DFT results

We ran r2SCAN+U on triclinic CuNi9O10 in P-1, no. 2 and found that its ρ is 6.80 g/cm^3 and its energy above the lowest-energy combination of other phases is 26 meV/atom.
When orthorhombic Cs2GeLi2O4 in Ibam, no. 72 is calculated with r²SCAN, the ρ is 4.77 g/cm^3 and the E_coh per atom is 4.12 eV per atom.
When monoclinic silicon ditelluride in P21/c, no. 14 is calculated with r2SCAN+rVV10, the formation energy is -0.08 eV per atom.
When the (11-1) surface of monoclinic ZrO2 in P21/c is calculated with r²SCAN, the E_surf is 1.16 J/m². Experiment gives ZrO2 (monoclinic, P21/c) a mean surface energy of 3.4 J/m² (surface enthalpy, anhydrous surface, averaged over facets, calorimetry on nanoparticles).
We ran r2SCAN+U on triclinic CuFe2O12V3 in P-1, no. 2 and found that its shear modulus μ is 40 GPa and its modulus of elasticity is 106 GPa.
When LaMnSi in P4/nmm is calculated with revTPSS, the ρ is 6.07 g/cm^3 and the DOS at the Fermi level is 0.52 per eV per atom.
When tetragonal Ir3Si in I4/mcm, no. 140 (temperature: 1600) is calculated with PET-MAD, by classical dynamics, the mean linear thermal expansion coefficient from 300 to 1600 K by molecular dynamics with a universal interatomic potential is 9.5 ppm/K.
We ran r²SCAN on tetragonal Si4Ti5 in P41212, no. 92 and found that its atomic volume is 15.1 Å³/atom.
When CaFe3Ti4O12 in Im-3 is calculated with DFT (HSE06), the energy gap Eg of the HSE06 starting point for one-shot GW is 2.03 eV.
We ran HSE on orthorhombic Ba2GeSe in Cmcm, no. 63 and found that its computed E_gap is 0.00 eV.
We ran HSE on As2Cl in C2/m and found that its computed E_gap is 0.98 eV.
We ran r²SCAN on the (110) facet of indium phosphide and found that its E_surf is 0.72 J/m². Experiment gives it a surface energy of 0.86 J/m² ((110) face, fracture surface energy).
We ran r2SCAN+DMFT at 600 K with a fixed double counting on tetragonal GaMn2Zn in I4/mmm, no. 139 (double counting: fixed, bands: r2scan, kelvin: 600) and found that its magnetic-ion contribution to the states at the poorer edge of the DMFT gap (0 if there is no gap or a wide band sets it) is 0.00 % and its DMFT average long-lived local moment per Mn atom is 2.93 μ_B.
We ran G0W0@HSE06 with spin-orbit coupling on gray As in R-3m and found that its E_inv (G0W0, negative for inverted bands) is -2.10 eV and its energy margin of the topological classification (G0W0) is 0.47 eV.
We ran r2SCAN+rVV10 on the (010) facet of monoclinic Cd2Te3Zn in Cc, no. 9 and found that its IP is 5.50 eV.
When tetragonal CeO8SrV2 in I-4m2, no. 119 is calculated with r2SCAN+U+rVV10, the magnetization M is 0.00 Bohr magnetons per atom.